Calculated properties

When an atomically thin sheet of BiInSeTe2 is calculated with PBE0@PBE, the calculated smallest direct gap is 1.434 eV.
We ran DFT-PBE on ordered PbS0.2Te0.8 in I4/mmm (at 2 gigapascals) and found that its lattice constant a is 4.514 Å, its lattice constant c is 31.79 Å, its density is 8.095 g/cm³, its mean distance to the nearest neighbour is 3.114 Å, its shortest distance from S to its first shell of neighbours is 2.943 Å and its longest distance from S to its first shell of neighbours is 3.192 Å.
When Ti2TaRu3 in P4/mmm is calculated with DFT-PBEsol, the formation energy is -0.63 eV per atom.
We ran DFT-PBE on ordered Hf0.25Zr0.75O2 in P-4m2 ((001)-plane biaxial strain: -3%) and found that its mean in-plane stress, positive in tension is -17.58 GPa.